{"compound": "wurtzite AlN", "system": "Zr–Ti complex (Zr_Al–Ti_Al), charge 0, spin 1, about Cs symmetry, nucleus: N with 3 Al at 1.88 to 1.92 Å, 1 Ti at 2.04 Å and 1 Zr at 2.70 Å, 2.04 Å from the atom with the most spin", "method": "HSE06", "remark": "the ground state is unsure", "nitrogen-14 hyperfine interaction tensor eigenvalue closest to zero [MHz]": -1.18, "intermediate-magnitude principal value of the ¹⁴N hyperfine tensor [MHz]": -2.08, "A(¹⁴N) principal value (largest in magnitude) [MHz]": -3.44, "core-polarization contribution to the ¹⁴N isotropic hyperfine coupling constant [MHz]": -0.10}
{"compound": "zinc-blende InP", "space_group": "F-43m", "system": "vacancy of In next to interstitial H, charge -1, spin 1/2, about Cs symmetry, nucleus: P with 4 In at 2.56 to 2.57 Å, 4.06 Å from the atom with the most spin, mean of 2 alike", "method": "HSE06", "remark": "the isotropic part lacks core polarization", "³¹P principal hyperfine coupling constant (smallest in magnitude) [MHz]": 17.1, "³¹P hyperfine parameter Ayy (principal value of intermediate magnitude) [MHz]": 17.7, "³¹P principal hyperfine coupling constant (largest in magnitude) [MHz]": 65.0}
{"compound": "Hf_In near the a-HfO2/a-In2O3 interface", "system": "3.0 Å into the amorphous In2O3 from interface 1, at a site bonded to 6 O, Fermi level at the VBM of amorphous In2O3, against hcp Hf and tetragonal In", "method": "HISS", "remark": "one site in one model; includes a wider rearrangement of the stack; not converged with the cell's size; a hybrid's energy for a metal is a doubtful reference; not checked against measurements", "formation energy of the +3 charge state [eV]": -12.43}
{"compound": "pristine Al(111)", "system": "C atom (in C5H5; bonded to H and 2 C; one of 4 alike) of the adsorbed product of the step RuCp2 → Ru(C5H5)* + C5H5*, at a coverage of 0.91/nm²", "method": "PBEsol ΔSCF on r²SCAN+rVV10 geometries", "remark": "its lab check passed, but had no case like this; the product may have lower forms", "C 1s binding energy (referenced to the Fermi level, calibrated to one measured line) [eV]": 284.25}
{"compound": "the reaction MoH2Cp2* → MoH2(cyclo[CCHCHCHCH])(Cp)* + H* on Mo/Si-terminated tetragonal MoSi2(110)", "method": "optB88-vdW//rev-vdW-DF2", "remark": "this method puts whole depositions too far uphill; an adsorbate's ring lies on the surface, and has nearly left its metal", "ΔE_rxn (species adsorbed separately) [eV]": -0.66}
{"compound": "scission of Si3H8* into SiH3SiH2* and SiH3* on Si-terminated TiSi2 (111) in the C54 structure, precovered with 4.4 CH3CH(CH3)O per nm²", "system": "1.36 nm² of surface per periodic cell", "method": "rev-vdW-DF2", "remark": "this method missed its lab check on clean surfaces' barriers; the surface itself rearranges; the layer rearranges into a higher form than its reference, and a lower one may exist; an adsorbed state may be short-lived; the layer has a lower arrangement that the search missed; the saddle has no imaginary mode on a rigid slab; counts from the reactant's rearranged layer; the top may be too high, as its layer is in a higher form than the reactant's; the search may have missed a lower arrangement of the layer", "reverse barrier height, Eb,rev, from products at infinite separation on the surface [eV]": 1.24}
{"compound": "magnesium substituting for silicon at the (211) twin boundary in C11b WSi2", "system": "one impurity atom per 0.85 nm²", "method": "PBEsol", "remark": "not checked against measurements", "ΔW_sep per solute atom (Rice-Wang), solute at the most stable site of either fracture surface, negative for embrittlement [eV]": 0.50}
{"compound": "nonpolar orthorhombic HfO2 (space group Pbcn) containing uncompensated V_O on 1.56% of the O sites", "system": "lattice-matched to the (001) plane of the polar phase at 0% biaxial strain, in its own lowest-energy orientation, Hf32O63 supercell", "method": "r²SCAN+rVV10", "remark": "not checked against measurements", "energy relative to the polar orthorhombic Pca2_1 film [meV per formula unit]": 99.2}
{"compound": "p(2×2) asymmetric-dimer reconstruction of clean Ge(100)", "system": "N atom (in C2H6N; bonded to 2 C, and to Ge of the surface) of the adsorbed product of the step ZrCp(NMe2)3 → Zr(C5H5)(NMe2)2* + NMe2*, at a coverage of 0.78/nm²", "method": "PBEsol ΔSCF on r²SCAN+rVV10 geometries", "remark": "its lab check passed, but had no case like this; the product may have lower forms", "N 1s binding energy (referenced to the vacuum level of the adsorbate-free surface, calibrated to one measured line) [eV]": 402.63}
{"compound": "monoclinic HfO2", "system": "Re-on-Hf substitution (Re_Hf), charge +2, spin 1/2, about C1 symmetry, nucleus: O with 1 Re at 2.02 Å and 3 Hf at 2.22 to 2.35 Å, 2.02 Å from the atom with the most spin", "method": "PBEsol on HSE06 geometries", "¹⁷O isotropic hyperfine coupling constant [MHz]": -0.83, "¹⁷O anisotropic HFCC A_aniso (A∥ = A_iso + 2A_aniso) [MHz]": -9.18, "nuclear quadrupole coupling constant of ¹⁷O [MHz]": -4.23, "N↑ − N↓ in the atom's Voronoi cell [electrons]": 0.059}
{"compound": "a-InGaZnO (In:Ga:Zn = 1:3:6)", "system": "Ga atom (bonded to 4 O at 1.83 to 1.89 Å) (the 3rd highest in coupling of 3 such), defect-free, melt-quenched sample 5", "method": "HSE06 on r²SCAN geometries", "remark": "such values missed their lab check; a learned potential made the glass; the sign means little, as η is near 1", "gallium-71 quadrupolar coupling C_Q [MHz]": -16.5}
{"compound": "reaction Rh(C2H4)2(acac)* → Rh(CH3C(O)CHC(CH2)O)(C2H4)2* + H* on Rh(111) precovered with 15.9 Zn per nm²", "system": "1.57 nm² cell, acac: acetylacetonate", "method": "RPBE//rev-vdW-DF2", "apparent activation barrier, referenced to the gas-phase reactant [eV]": 2.92}
{"compound": "hydrogen-passivated Si(100)-2×1 surface with one H bonded to each dimer Si atom", "system": "reaction Si-H* + SiH2(NEt2)2 → Si-NEt2* + SiH3(NEt2) (ligand's swap with surface hydrogen), calculated in a cell of 1.18 square nanometers", "method": "r²SCAN+rVV10", "remark": "not checked against measurements", "energy of adsorption of the unreacted species (exothermic taken as negative) [eV]": -0.64, "E(separated products) − E(separated reactants) [eV]": 0.09, "pre-desorption reaction energy E_rxn (vs. separated reactants) [eV]": -0.38, "desorption energy E_des of the gaseous product [eV]": 0.47}
{"compound": "beta-Ga2O3", "space_group": "C2/m", "system": "Li–Hf complex (Li_Ga–Hf_Ga), charge -1, on the Ga site with 6 O at 1.94 to 2.07 Å, atom: Li with 6 O at 1.96 to 2.36 Å, part of the defect", "method": "PBEsol ΔSCF on r²SCAN geometries", "remark": "such values missed their lab check, which had only other elements", "Li 1s XPS chemical shift vs. Li on the Ga site (q = -2) [eV]": 0.55}
{"compound": "fluorinated rutile SnO2(110), with 9.3 F per nm²", "system": "reaction Sn* + PMe3(g) → Sn(PMe3)* at a top Sn atom (originally bonded to 5 O and 1 F), 1.29 nm² cell", "method": "r²SCAN+rVV10", "remark": "not checked against measurements; a state may be metastable; sensitive to the slab's thickness", "reaction energy of the ligand's uptake [eV]": -0.56}
{"compound": "pristine (0001) facet of β-phase Si3N4", "system": "C atom (in C11H22HfN3; bonded to H, 2 C and Hf; one of 4 alike) of reacted HfCp(NMe2)3 (split into C11H22HfN3 (on N and Si) and H (on N)), at a coverage of 0.67/nm²", "method": "r²SCAN+rVV10", "remark": "the surface is metastable, as it has a lower form; other products may be lower", "carbon–hydrogen bond length [Å]": 1.08, "length of the shortest carbon–carbon bond [Å]": 1.41, "longest C-C bond distance [Å]": 1.43, "carbon–hafnium bond length [Å]": 2.49, "height above the topmost non-hydrogen atom of the adsorbate-free surface [Å]": 2.5}
{"compound": "the reaction 5 MoOCl4(g) + 3 SiCl4(g) + 21 H2(g) → Mo5Si3(s) + 32 HCl(g) + 5 H2O(g)", "method": "ωB97M(2) with measured sublimation enthalpies and rev-vdW-DF2's formation energy of the solid", "remark": "the same calculation in ωB97M-V missed its lab check", "reaction enthalpy at 298 K [eV]": 3.73}
{"compound": "single Os atom on pristine α-Al2O3(0001)", "method": "r²SCAN+rVV10", "shortest distance to an O atom at the most stable adsorption site [Å]": 2.18, "height above the topmost atom of the clean surface at the most stable adsorption site [Å]": 1.61, "atoms-in-molecules (AIM) charge at the lowest-energy site [e]": -0.04, "magnitude of the Hirshfeld atomic spin population N↑ − N↓ of the adatom at the minimum-energy site [μB]": 3.71}
{"compound": "Si-N bond-breaking reaction in wet etching of silicon nitride by aqueous F⁻ (cluster model Si(NH2)2(OH)-NHSiH3)", "system": "no further explicit waters, etchant at 1 mol/L, associative path", "method": "ωB97M-V/SMD//B3LYP-D4", "remark": "this method missed its lab check; with so few waters the barrier may be far off; ωB97M-V's Si-N barriers are far below those from measured etch rates", "gas-phase electronic contribution to the activation free energy at 25 °C [kJ/mol]": 66.7, "continuum solvation contribution to the Gibbs energy of activation at 25 °C [kJ/mol]": 18.4, "vibrational zero-point term in the activation Gibbs energy at T = 25 °C [kJ/mol]": -9.5, "finite-temperature enthalpy correction to the Gibbs free energy barrier (without ZPVE) at 25 °C [kJ/mol]": 0.3, "entropy term (-TΔS) of the free energy barrier at 25 °C [kJ/mol]": -3.5}
{"compound": "α-cristobalite SiO2(101) with a single-silanol density of 4.9 nm⁻²", "system": "band of the bend of OH bonded to Si (mixed with the Si-O stretch of OH bonded to Si; 3 modes per cell) at the reacting site after the step O-H* + MoCl5 → O-MoCl4* + HCl, cell covering 1.6 square nanometres", "method": "PBEsol", "remark": "such values missed their lab check in r2SCAN+rVV10; the product may have lower forms", "intensity-weighted ⟨ν̃_harm⟩ [1/cm]": 856}
{"compound": "amorphous HfOF2", "system": "ligand transfer F* + SiCl2(CH3)2 → Cl* + SiFCl(CH3)2, which hands Cl to a top Hf atom (originally bonded to 6 F), simulation cell with a 1.39 nm² cross-section parallel to the surface", "method": "RPBE//r²SCAN+rVV10", "remark": "not checked against measurements; one site of one small amorphous model", "E(most strongly bound state found) − E(separated reactants) [eV]": -0.12, "ΔE_rxn from the most strongly bound state found to the separated products [eV]": 0.01}
{"compound": "the reaction Al(CH3)3* → Al(CH3)2* + CH3* on Al/Ir-terminated IrAl(110) precovered with 9.8 F per nm²", "system": "1.02 nm² cell", "method": "optB88-vdW//rev-vdW-DF2", "remark": "the same calculation in rev-vdW-DF2 missed its lab check on clean surfaces' barriers; the layer has a lower arrangement that the search missed; the surface itself rearranges; the layer rearranges into a higher form than its reference, and a lower one may exist; the search may have missed a lower arrangement of the layer; may include a further rebuilding of the surface; the clean surface was searched harder than the layer; an earlier saddle may be higher; the clean surface's value is doubtful; it binds differently on the clean surface", "transition-state destabilization relative to the clean surface, both energies referenced to the gas (positive = less stable) [eV]": -0.50}
{"compound": "AlN with dual cation substitution by Mg (8.33%) and Si (8.33%) in the layered-hexagonal (h-BN-type) phase, layers held planar", "system": "-3% biaxial strain relative to the wurtzite phase's (0001) plane, one Al40Mg4Si4N48 SQS cell", "method": "PBEsol", "remark": "not checked against measurements", "total energy difference with respect to the wurtzite-phase film [meV per formula unit]": 627.4}
{"compound": "aqueous cleavage of the Ge-O bond of GeH2(GeH3)-OH (a cluster model of germanium) by acid hydrolysis with H3O⁺", "system": "3 additional explicit water molecules, 1 M etchant, associative mechanism", "method": "ωB97M-V/SMD//B3LYP-D4", "remark": "this method missed its lab check", "Gibbs free energy of the reactant complex relative to the separated reactants at 25 °C [kJ/mol]": 15.2, "Gibbs free energy change for forming the intermediate adduct from the separated reactants at 25 °C [kJ/mol]": 19.0, "G(product complex) − G(separated reactants) at 25 °C [kJ/mol]": 19.4}
{"compound": "AlH(CH3) coadsorbed with a pre-existing acetylacetonate adlayer (2.4 acac per nm²) on an Al/Ni-terminated NiAl(110) slab", "system": "1.64 nm² cell, acac: acetylacetonate", "method": "optB88-vdW//rev-vdW-DF2", "remark": "the same calculation in rev-vdW-DF2 missed its lab check on clean surfaces; the clean surface's cell may differ in width", "change in adsorption energy relative to the clean surface (positive = weaker binding) [eV]": -0.51}
{"compound": "bare TiN(100)", "system": "ordered monolayer of the sulfonic acid C6H6O3S (R-SO3H → RSO3* + ½ H2, R = phenyl), 3.2 molecules per nm², 2 per cell", "method": "r²SCAN+rVV10 on rev-vdW-DF2 geometries", "remark": "this kind of calculation missed its lab check; such changes were mostly too negative", "overlayer-induced change in work function ΔW [eV]": 0.64}
{"compound": "amorphous ternary oxide containing gallium and zinc in a mole ratio of 1 to 2", "system": "Ga atom (neighbours O at 1.83, 1.83, 1.85 and 1.89 Å; nearest metal Zn at 3.02 Å), defect-free, melt-quenched sample 5", "method": "LAK ΔSCF on r²SCAN geometries", "remark": "not checked against measurements; a learned potential made the glass", "Ga 2p chemical shift in binding energy, referenced to the average of all Ga sites in the defect-free film [eV]": -0.33}
{"compound": "a-InGaZnO (In:Ga:Zn = 2:1:2)", "system": "O atom (of a hydroxyl; neighbours Zn at 2.07 Å (which has 4 O), In at 2.27 Å (6 O), In at 2.37 Å (6 O); H at 0.970 Å; 0.97 Å from the defect) at interstitial H (charge +1; as a hydroxyl; nearest metals Zn at 2.4 Å, In at 2.7 Å, In at 2.7 Å, In at 2.8 Å and Zn at 2.9 Å)", "method": "LAK ΔSCF on r²SCAN geometries", "remark": "a learned potential made the glass; without the cell's charged background, about 0.2 eV higher per unit of positive charge", "O 1s chemical shift in binding energy, referenced to the average of all O sites in the defect-free film [eV]": 1.78}
{"compound": "Si0.5Ge0.5(100)-(2×1) with the dangling bond of every dimer atom saturated by one H", "system": "Al atom (in AlCl2; bonded to 2 Cl, and to Si of the surface) of the adsorbed product of the step Si-H* + AlCl3 → Si-AlCl2* + HCl, at a coverage of 0.82/nm²", "method": "PBEsol ΔSCF on r²SCAN+rVV10 geometries", "remark": "not checked against measurements; one random arrangement of the alloy; the product may have lower forms", "Al 2p3/2 XPS peak shift in binding energy, referenced to Al with 3 bonded Cl neighbours in AlCl3 vapour [eV]": -3.31}
{"compound": "hydroxylated monoclinic ZrO2(-111), with 4.5 bridging OH per nm²", "system": "C atom (in C10H10ClHf; bonded to H, 2 C and Hf; one of 10 alike) of reacted HfCp2Cl2 (split into C10H10ClHf (on O) and Cl (on Zr)), coverage 0.75 per nm²", "method": "PBEsol ΔSCF on r²SCAN+rVV10 geometries", "remark": "its lab check passed, but had no case like this; other products may be lower", "C 1s binding energy (referenced to the vacuum level of the adsorbate-free surface, calibrated to one measured line) [eV]": 289.98}
{"compound": "Ga_Si near the SiO2/Al0.25Ga0.75N polar-face interfaces", "system": "interface 1, a-SiO2 on the metal face of Al0.25Ga0.75N(0001), 2.3 Å into the SiO2, site coordinated by 4 O", "method": "TASK", "remark": "one site in one model; one charge is only metastable; involves a charge at which the stack's own anions bond to each other; not converged with the cell's size; the same calculation in HSE06 missed its lab check", "+1/-1 CTL relative to the Al0.25Ga0.75N VBM [eV]": -0.30}
{"compound": "reaction Cu(acac)2(g) + chd(g) → Cu(s) + Hacac(g) + C6H6(g) + CH3C(CH2)OH(g) + CH2CO(g)", "system": "Hacac: acetylacetone (enol), acac: acetylacetonate, chd: 1,3-cyclohexadiene", "method": "r²SCAN+rVV10//rev-vdW-DF2", "remark": "this method missed its lab check, putting depositions too far uphill", "ZPE-uncorrected reaction energy (electronic energies only) [eV]": 0.83, "ΔrG at 200 °C, pi = 1 bar for every gas [eV]": -0.88, "ΔrG at 300 °C, pi = 1 bar for every gas [eV]": -1.20, "ΔrG at 400 °C, pi = 1 bar for every gas [eV]": -1.51}